Computed values

We ran LAK on Pb2AuO2I in R-3m and found that its hole mass (harmonic mean over directions) is 1.026 m_e. When cubic SrPb3Po4 in Pm-3m is calculated with PBEsol, the hole mass (harmonic mean over directions) is 0.144 m_e, the shear modulus (Hill average) is 22.41 GPa, the Young's modulus (Hill average) is 56.50 GPa, the elastic constant C11 is 109.8 GPa and the elastic constant C12 is 4.16 GPa. We ran TASK on C12O12Ru4S4 in I-43m (at 4.5 GPa) (remark: doubtful) and found that its hole mass (harmonic mean over directions) is 3.978 m_e. We ran r2SCAN on rhombohedral CuGaSi2O6 in R3 ((0001) in-plane biaxial strain of -1%) (remark: doubtful: two programs disagree under PBEsol) and found that its hole mass (harmonic mean over directions) is 5.001 m_e. When trigonal InGaP2 in P3m1 ((0001) in-plane biaxial strain of -0.75%) is calculated with vdW-DF-cx, the hole mass (harmonic mean over directions) is 0.194 m_e. When orthorhombic Sc2PSbO8 in Cmmm is calculated with PBEsol, the hole mass (harmonic mean over directions) is 1.975 m_e, the shear modulus (Hill average) is 107.4 GPa, the Young's modulus (Hill average) is 274.4 GPa, the Poisson's ratio (Hill average) is 0.277 and the longitudinal speed of sound in a polycrystal is 8.509 km/s. We ran rVV10 on monoclinic C2H8CaN2O4Te2 in P21/c (external pressure of 8 GPa) and found that its hole mass (harmonic mean over directions) is 1.413 m_e. We ran PBEsol on orthorhombic copper(I) dicyanamide (CuC2N3) in Pnma ((001) in-plane biaxial strain of -2%) (remark: doubtful) and found that its hole mass (harmonic mean over directions) is 1.170 m_e. We ran LDA on Bi2PbO5 in Cmc21 (remark: doubtful) and found that its hole mass (harmonic mean over directions) is 2.184 m_e. When tetragonal BaIn2Te4 in I422 is calculated with PBEsol, the hole mass (harmonic mean over directions) is 0.271 m_e. When Be2Zn3S4Te in R3m is calculated with PBEsol, the hole mass (harmonic mean over directions) is 0.358 m_e and the median energy of the optical transitions is 6.029 eV. Experimentally, ZnSiP2 (I-42d) has a hole mass of 0.4 m_e (300 K, Hall effect). We ran LDA on chalcopyrite-type zinc silicon phosphide and found that its hole mass (harmonic mean over directions) is 0.268 m_e. When monoclinic Ba2SnTe3 in C2/c ((001) plane strained biaxially by +1.5%, remaining dimensions unchanged) is calculated with AM05, the hole mass (harmonic mean over directions) is 1.116 m_e. When brannerite-type zinc metavanadate in C2/m ((010) in-plane biaxial strain of -1.5%) is calculated with PBEsol, the hole mass (harmonic mean over directions) is 1.175 m_e, the energy relative to the unstrained cell is 2.355 meV/atom and the mean in-plane stress, positive in tension is -2.195 GPa. When monoclinic LiH3O2 in C2/m ((001) plane strained biaxially by +1.5%, remaining dimensions unchanged) is calculated with r2SCAN-L (remark: doubtful), the hole mass (harmonic mean over directions) is 3.920 m_e. When monoclinic sodium hydrogen selenide (NaHSe) in P21/m is calculated with LAK (remark: doubtful), the hole mass (harmonic mean over directions) is 0.783 m_e. We ran r2SCAN+D3(BJ) on C10H4N2S2 in P-1 (at 2 GPa) and found that its hole mass (harmonic mean over directions) is 1.415 m_e. When tetragonal Sc3O4Br in P4/mmm is calculated with mTASK (remark: doubtful), the hole mass (harmonic mean over directions) is 0.947 m_e. We ran HLE17 on tetragonal Sc2InAlN4 in P4mm (remark: doubtful) and found that its hole mass (harmonic mean over directions) is 0.755 m_e. When tetragonal K2TeO2F4 in I4/m is calculated with LDA (remark: doubtful), the hole mass (harmonic mean over directions) is 7.347 m_e. We ran TASK on orthorhombic Zn4SSe3 in Pmm2 and found that its hole mass (harmonic mean over directions) is 0.405 m_e. When Ag2HfSe3 in C2/m is calculated with r2SCAN (remark: doubtful), the hole mass (harmonic mean over directions) is 0.819 m_e. When ZnGa2S4 in Fd-3m is calculated with PBEsol+D3(BJ), the hole mass (harmonic mean over directions) is 0.685 m_e. When monoclinic Cu2SiSe3 in Cc ((010) in-plane biaxial strain of -2.4%) is calculated with LDA+U, the hole mass (harmonic mean over directions) is 0.243 m_e.